HSE06 hybrid DFT gives cubic Pb4Se3S (Pm-3m, cubic) (remark: doubtful: it includes the strain energy of another functional's geometry) an energy of mixing from PbSe and PbS in the Fm-3m structure of 9.736 meV/atom.
DFT-LDA gives tetragonal Pb2SeS (P4/mmm, tetragonal) an energy of mixing from PbSe and PbS in the Fm-3m structure of 12.86 meV/atom.